Calculated properties

When wurtzite GaN with Lu on 33.3% of the cation sites ((0001) film at 0% biaxial strain, one quasi-random Ga32Lu16N48 cell, lowest unconstrained path found for polarization reversal in 48 formula units) is calculated with HSE06 on r2SCAN+rVV10 geometries (remark: not checked against measurements), the switching barrier is 63.4 meV per formula unit.
We ran ωB97M-V/SMD//B3LYP-D4 with no outer waters on the ligand substitution [Mn(H2PO4)(H2O)5]⁺ + H2PO4⁻ → [Mn(H2PO4)2(H2O)4] + H2O in aqueous solution (ligand, in any protonation state: phosphate) (remark: this method missed its lab check; the method's mean absolute error on like measurements is 9.3 log units) and found that its log10 of the binding constant at 25 °C is 6.4 and its standard Gibbs energy of reaction at 25 °C is -36.7 kJ/mol.
When a Cr atom occupying a Sn lattice site (Cr_Sn) in rutile SnO2 (charge +1, spin 1/2, about D2h symmetry, nucleus: O with 1 Cr at 1.89 Å and 2 Sn at 2.15 Å, 1.89 Å from the atom with the most spin, mean of 2 alike) is calculated with HSE06 (remark: the ground state is unsure), the principal ¹⁷O hyperfine value (smallest in size) is 3.20 MHz, the principal ¹⁷O hyperfine value (middle in size) is -4.21 MHz, the principal ¹⁷O hyperfine value (largest in size) is 11.4 MHz and the core-polarization part of the isotropic ¹⁷O hyperfine coupling is -8.17 MHz.
We ran TASK on substitutional N on the O site near the a-SiO2/a-InGaZnO4 interface, model 2 (at a depth of 6.4 Å in amorphous InGaZnO4 from interface 1) (remark: one site in one model; shallow levels aren't counted; includes a wider rearrangement of the stack; a more oxidized form may be more stable) and found that its stable charge with the Fermi level at the VBM of amorphous InGaZnO4 is 5 e.
We ran HSE06 on N on P's site next to interstitial H in zinc-blende GaP (F-43m) (charge 0, spin 1/2, about C3v symmetry, nucleus: P with 4 Ga at 2.35 to 2.36 Å, 5.81 Å from the atom with the most spin, mean of 3 alike) and found that its net spin on the atom (in its Voronoi cell) is 0.018 electrons, its net s spin on the atom (in its PAW sphere) is 0.003 electrons and its net p spin on the atom (in its PAW sphere) is 0.008 electrons.
When V_O near the SiO2/Al0.25Ga0.75N interface on the polar faces of Al0.25Ga0.75N (3.0 Å into the amorphous SiO2 from interface 1, the metal face, (0001), of Al0.25Ga0.75N against SiO2, total charge 0, reaction: Si-Si + H2 → Si-H + H-Si) is calculated with HSE06 (remark: one path at one site in one model; an end point may not be fully relaxed; not checked against measurements), the energy of the initial state relative to the neutral site alone and H2 in the gas is 0.76 eV, the energy of the transition state relative to the neutral site alone and H2 in the gas is 1.37 eV and the energy of the final state relative to the neutral site alone and H2 in the gas is -0.56 eV.
We ran G0W0@ωB97X-D3(BJ)//ωB97X-D3(BJ) on gaseous InMe3(OMe2) (name: (dimethyl ether)trimethylindium) (remark: not checked against measurements) and found that its binding energy of occupied level 2 (counted from the highest, with levels of like energy grouped) is 11.1 eV, its binding energy of occupied level 3 (counted from the highest, with levels of like energy grouped) is 12.1 eV, its binding energy of occupied level 4 (counted from the highest, with levels of like energy grouped) is 13.1 eV, its binding energy of occupied level 5 (counted from the highest, with levels of like energy grouped) is 13.5 eV, its binding energy of occupied level 6 (counted from the highest, with levels of like energy grouped) is 14.4 eV and its binding energy of occupied level 7 (counted from the highest, with levels of like energy grouped) is 15.0 eV.
When a Cl atom (bonded to Hf; one of 2 alike) of intact adsorbed HfCl4 on aminated (001)-oriented monoclinic HfO2 with surface densities of 3.8 nm⁻² for bridging NH2 and 3.8 nm⁻² for bridging OH (surface coverage 0.95 nm⁻²) is calculated with r2SCAN on r2SCAN+rVV10 geometries (remark: the surface is metastable, as it has a lower form), the Bader charge of Cl (ground state) is -0.63 e, the Bader charge of Cl (with the core hole, counting its charge) is 0.09 e and the adsorbate's gain of Bader electrons with the core hole (which overstates the charge transfer) is 0.18.